DFT results

HSE06 hybrid DFT run on Na2GaH5 in P4/mmm, on the lattice of Na2AlH5 finished: effective mass of electrons = 0.38 m₀
DFT-LDA run on ilmenite-type ZnGeO3, +3% shear strain between [1-100] and [0001] finished: effective mass of electrons = 0.24 m₀
DFT (PBEsol) run on CaSnCd2O4 in P1 finished: effective mass of electrons = 0.80 m₀
r2SCAN meta-GGA run on YAP (YAlO3), +0.5% biaxial strain in the (001) plane finished: effective mass of electrons = 1.78 m₀
r²SCAN+D3(BJ) run on Pd2GeS6 in C2/m finished: effective mass of electrons = 0.75 m₀
r2SCAN meta-GGA run on ordered Cd2Mg0.5Hg0.5BeTe4 in Imm2, +1.2% shear strain between [001] and [010] finished: effective mass of electrons = 0.13 m₀
AK13 run on InAlSb2 in P3m1 finished: effective mass of electrons = 0.10 m₀
r2SCAN meta-GGA run on BaSr3Hf4O12 in Amm2 finished: effective mass of electrons = 0.59 m₀
r2SCAN meta-GGA run on Ba2AuN in R3m finished: effective mass of electrons = 0.44 m₀
r2SCAN meta-GGA run on Zn3SeTe2 in C222, +0.75% biaxial strain in the (001) plane finished: effective mass of electrons = 0.08 m₀
GLLB-SC run on Sn2H2Cl4 in P21/c (remark: doubtful) finished: effective mass of electrons = 1.82 m₀
DFT (PBEsol) run on ordered Sn0.25Ge0.25Si0.5O2 in Pm, on the lattice of TiGeSi2O8 finished: effective mass of electrons = 0.38 m₀
HLE17 run on Au3PSe4 in Pmn21 (remark: doubtful: the gap is so narrow that the bands may be inverted) finished: effective mass of electrons = 0.24 m₀
rev-vdW-DF2 run on TiNBr in R-3m, -0.75% biaxial strain in the (0001) plane finished: effective mass of electrons = 1.34 m₀
r2SCAN meta-GGA run on Al2SSeTe in Cm (remark: doubtful) finished: effective mass of electrons = 0.48 m₀
TPSS run on Ge2HfSiO8 in Pmmm, on the lattice of Ge2TiSiO8 finished: effective mass of electrons = 0.53 m₀